The reaction C2H5* + H* → C2H6(g) (recombinative desorption) at the two atoms of one dimer (Ga-C2H5 and P-H) on otherwise clean GaP(001) with the 2×4 mixed-dimer reconstruction (periodic cell with a 2.36 nm² cross section) was studied in r2SCAN+rVV10 (remark: the surface rearranged as it relaxed), where its zero-point correction to the activation barrier equals -0.08 eV and its zero-point correction to the reaction energy (to the separated products) equals 0.06 eV. Within r2SCAN+rVV10, the etch step (*O)3SiF + HF(g) + NH3(g) → (*O)2SiF2 + *OH + NH3(g) (HF breaking the Si-O back bond, with NH3 as the proton's relay) on amorphous SiO2 with 4.1 OH per nm² (at a site where one Si atom starts bonded to F at 1.59, O at 1.60, O at 1.63, O at 1.63 Å, 1.45 nm² cell) (remark: one patch of a glass that a learned potential made; one site of one small amorphous model; the reference surface relaxed to a lower form; the surface is metastable, as it has a lower form) is found to have a zero-point correction to the activation barrier (from the adsorbed state) of -0.05 eV, a zero-point correction to the transition-state energy (relative to the separated reactants) of 0.16 eV and a zero-point correction to the reaction energy (from the separated reactants to the separated products) of 0.09 eV. The etch step (*Si)2(*SiH)SiH + HCl(g) → (*Si)(*SiH)SiHCl + *SiH (HCl breaking the Si-Si back bond; doped with P; P in place of a subsurface Si, two bonds from the site) on (2×1)-reconstructed Si(100) surface with each dimer atom capped by a single H (periodic slab with a lateral area of 1.18 nm²) was studied in r2SCAN+rVV10 (remark: a state is metallic, and so sensitive to the k-mesh; other bonds change too), where its zero-point correction to the activation barrier (from the adsorbed state) equals -0.07 eV and its zero-point correction to the transition-state energy (relative to the separated reactants) equals -0.04 eV. Within r2SCAN+rVV10, the etch step (*N)3Si(OH) + H2O(g) → (*N)2Si(OH)2 + *NH (H2O breaking the Si-N back bond) on amorphous Si₃N₄ substrate covered with NH₂ at 4.3 per nm² and NH at 4.3 per nm² (at the Si atom initially bonded to one O (1.65 Å) and three N (1.73, 1.78, 1.79 Å), 1.79 Å bond cleaved, 1.16 nm² surface cell) (remark: one patch of a glass that a learned potential made; one site of one small amorphous model; the surface is metastable, as it has a lower form) is found to have a zero-point correction to the activation barrier (from the adsorbed state) of -0.10 eV, a zero-point correction to the transition-state energy (relative to the separated reactants) of 0.04 eV and a zero-point correction to the adsorption energy before reaction of 0.14 eV. The reaction C(CH3)3* → H* + CH2C(CH3)2(g) (β-hydride elimination; the group's β H atom goes to the Ga atom that bore the alkyl) at two bonded surface atoms (Ga-C(CH3)3 and bare As) on otherwise adsorbate-free GaAs(110) surface (1.35 nm² slab cell) was studied in r2SCAN+rVV10 (remark: the saddle covers only a later part of the step; the surface rearranged as it relaxed), where its zero-point correction to the activation barrier equals -0.21 eV. Within r2SCAN+rVV10, the reaction H* + Br* → HBr(g) (recombinative desorption) at the two atoms of one dimer (Ge-H and Sn-Br) on otherwise unpassivated Ge(001)-(2×1) (2.56 nm² slab cell) (remark: other bonds change too; the saddle covers only part of the step; the saddle may be that of another motion) is found to have a zero-point correction to the activation barrier of -0.05 eV. Within r2SCAN+rVV10, the reaction O-H* + B(NMe2)3 → O-B(NMe2)2* + HNMe2 (first ligand exchange) on hydroxylated α-Al2O3(0001), with 15.3 bridging OH per nm² (1.37 nm² cell) is found to have a zero-point correction to the activation barrier (from the adsorbed state) of 0.00 eV, a zero-point correction to the transition-state energy (relative to the separated reactants) of 0.02 eV, a zero-point correction to the adsorption energy before reaction of 0.02 eV and a zero-point correction to the reaction energy (from the separated reactants to the separated products) of -0.06 eV. The etch step F2(g) → F (on a further Ge) + F (on a further Si), with the surface's Si-Ge and Ge-F parted, and Ge-F formed (the first reaction of F2 near the Si-Si back bond of (*Si)SiF3; once the site has reacted with 2 F2) on Si₀.₅Ge₀.₅(100)-(2×1), with one F on each dimer atom (near the site: one Si atom starts bonded to Si at 2.34, Si at 2.36, Si at 2.38, Ge at 2.40 Å, 1.22 nm² cell) was studied in r2SCAN+rVV10 (remark: one random arrangement of the alloy; the saddle may be that of another motion), where its zero-point correction to the activation barrier (from the adsorbed state) equals -0.01 eV and its zero-point correction to the transition-state energy (relative to the separated reactants) equals 0.01 eV. Within r2SCAN+rVV10, the reaction CoCp(CO)2 → Co(C5H5)(CO)* + CO* (dissociative adsorption) on bare Al(111) (1.10 nm² cell) is found to have a zero-point correction to the activation barrier (from the adsorbed state) of 0.00 eV, a zero-point correction to the transition-state energy (relative to the separated reactants) of -0.05 eV, a zero-point correction to the adsorption energy before reaction of -0.04 eV and a zero-point correction to the reaction energy (from the separated reactants to the product) of -0.05 eV. Within r2SCAN+rVV10, the ligand transfer F* + CH3OH → OCH3* + HF, which hands OCH3 to a top Ga atom (originally bonded to 3 F and 2 O) on fluorinated β-Ga2O3(010), with 11.6 F per nm² (1.37 nm² cell) (remark: the surface is metastable, as it has a lower form) is found to have a zero-point correction to the activation barrier (from the adsorbed state) of -0.07 eV, a zero-point correction to the transition-state energy (relative to the separated reactants) of 0.03 eV, a zero-point correction to the adsorption energy before reaction of 0.1 eV and a zero-point correction to the reaction energy (from the separated reactants to the separated products) of -0.05 eV.